{"formula": "Bi substituting for Al at the Σ7 (321)[-111] symmetric tilt grain boundary in fcc Al", "case": "one Bi atom per 0.30 nm² of boundary, pulled along its normal at 0 K with the lateral lattice held, 52-site bicrystal 4.9 Å across at its narrowest with boundaries 14 Å apart, strain counted from the clean bicrystal's length", "xc": "r2SCAN", "distance between the Al-Al neighbours that the load stretches most (at 0% strain) [Å]": 3.27, "max. cavity radius r_max (to nearest nucleus, ε = 0%) [Å]": 2.2, "max. cavity radius r_max (to nearest nucleus, ε = 18%) [Å]": 2.9, "largest lateral slip between neighbouring atoms (at 18% strain) [Å]": 2.8}